DFT results

| crystal | system | functional | remark | result |
|---|---|---|---|---|
| rhombohedral BTO | substitutional La impurity at the Ba site (La_Ba) | r2SCAN meta-GGA | this charge state isn't settled | distance from the La atom to its nearest neighbour, O (charge 0) 2.57 Å; displacement of the La atom from the lattice site (charge 0) 0.15 Å |
| cubic scandia | substitutional La impurity at the Sc site (La_Sc), at the 8a Wyckoff position with 6 O nearest neighbours, average distance 2.12 Å | HSE06 hybrid DFT | - | distance from the La atom to its nearest neighbour, O (charge +2) 2.28 Å; displacement of the La atom from the lattice site (charge +2) 0.07 Å |